| Formula | Space group | System | measured | Method | Remark | Result |
|---|---|---|---|---|---|---|
| monoclinic YHf₅N₆ | C2/m | neutral N interstitial, 36-atom supercell | - | optB88-vdW | - | density of states N(E) averaged over approximately EF ± 0.4 eV 0.235 states/eV per atom |
| orthorhombic K₄Cu₂SbBi | Amm2 | Hg incorporated on the Cu sublattice, 1 out of 8 | - | HSE06 | doubtful: it includes the strain energy of another functional's geometry | substitution energy E_sub 0.38 eV |
| orthorhombic Sc₂ZnAl₃ | Pmm2 | - | - | r2SCAN+rVV10 | doubtful | density of states N(E) averaged over approximately EF ± 0.4 eV 0.485 states/eV per atom |
| rhombohedral IrAlF₆ | R-3 | neutral Ir vacancy, 32-atom supercell | - | HSE06 | - | mean outward relaxation of the nearest neighbours around the defect 0.260 Å; maximum host-atom displacement 0.265 Å |
| hexagonal Zr₃C₂Si | P6₃/mmc | Ge incorporated on the Si sublattice, 1 out of 8 | - | r²SCAN | - | a-axis length 3.345 Å; cell length c 18.88 Å; average distance from the impurity site to the 6 nearest atoms 2.872 Å; change in average atomic volume 0.175 % |
| tetragonal MgPt₄Pd₄ | I4/mmm | neutral Pt vacancy, 27-atom supercell | - | mBEEF | - | density of states N(E) averaged over approximately EF ± 0.4 eV 0.992 states/eV per atom |
| GaAlS3 | Pnma | - | - | HSE06 | - | formation energy -1.02 eV per atom |
| Ba6PtSb2 | P31m | Ge substituting for Sb, 1 in 6 | - | LDA | doubtful: it includes the strain energy of another functional's geometry | substitution energy E_sub 1.07 eV |
| tetragonal Y₄ZnSe₃ | I4/mmm | neutral Zn vacancy, 32-atom supercell | - | PBEsol | - | density of states N(E) averaged over approximately EF ± 0.4 eV 0.503 states/eV per atom |
| monoclinic Sr₁₉YAg₈Zn₄ | Cm | - | - | r2SCAN+SOC | - | density of states N(E) averaged over approximately EF ± 0.4 eV 0.791 states/eV per atom |
| monoclinic ordered CdS₀.₄Se₀.₆ | Cm | - | - | CAM-B3LYP | - | calculated band gap 4.44 eV |
| trigonal KGeO₆I | P312 | neutral I-on-Ge antisite defect, 54-atom supercell | - | r²SCAN | doubtful: the moment doesn't fit the electron count, so bands are partly filled on this k-mesh | M_tot per cell 0.717 Bohr magnetons; maximum local spin moment 0.035 Bohr magnetons |
| cubic Ni₂B | Fm-3m | - | Ni2B (tetragonal, I4/mcm): formation enthalpy = -63.8 kJ/mol, or -0.22 eV/atom (298 K) | LDA | doubtful: it includes the strain energy of another functional's geometry | formation energy -0.29 eV per atom |
| orthorhombic NiGe | Pnma | (110) surface, 4.3 Å film | - | optB86b-vdW | - | density of states N(E) averaged over approximately EF ± 0.2 eV 0.713 states/eV per atom |
| monoclinic MnGeS₄ | C2/m | - | - | r2SCAN+rVV10 | - | a-axis length 12.77 Å; cell parameter along the b axis 3.384 Å; cell length c 5.906 Å; ρ 3.734 g/cm^3; ⟨dNN⟩ 2.356 Å; cell angle beta (conventional cell) 117.0 deg |
| rhombohedral Mg₄Ag₃Sn | R-3m | (11-20) face, d_slab = 11.8 Å | - | PBEsol | - | surface energy per unit area 0.77 J m-2 |
| Ni7Zn3 | C2/m | (110) surface, 10.3 Å film | - | r²SCAN | doubtful | work function φ 4.59 eV |
| tetragonal U₂SbN₂ | I4/mmm | - | - | SevenNet-l3i5 (machine-learned potential) | - | VRH shear modulus G 39.89 GPa; Young's modulus (Voigt–Reuss–Hill average) 104.9 GPa; second-order elastic constant C11 155.9 GPa; second-order elastic constant C12 102.2 GPa; second-order elastic constant C13 55.44 GPa; second-order elastic constant C33 129.6 GPa |
| orthorhombic ordered SnS₁.₅Te₀.₅ | Pmc2₁ | two-dimensional crystal, number of layers: 1 | - | r²SCAN | doubtful | CBM depth below vacuum 5.62 eV |
| tetragonal Ru₄Pt₃ | I4/mmm | (110) face, d_slab = 7.6 Å | - | HSE06 | - | calculated band gap 0.00 eV |
| monoclinic ScZrFeSiGe | Cm | - | - | MS0 | doubtful: it includes the strain energy of another functional's geometry | formation energy -0.68 eV per atom |
| Sc2PdCuAl4 | Amm2 | (010) surface, 10.3 Å film | - | PBEsol | - | density of states N(E) averaged over approximately EF ± 0.2 eV 0.502 states/eV per atom |
| SrSnS2 | Pmn21 | (100) surface, 4.1 Å film | - | PBEsol | - | ionization potential (IP) 4.49 eV |
| orthorhombic NaTl₃Br₄ | Cmmm | neutral Tl vacancy (site 2 of 2), 32-atom supercell, elemental reference states | - | PBEsol | - | energy of formation 1.59 eV |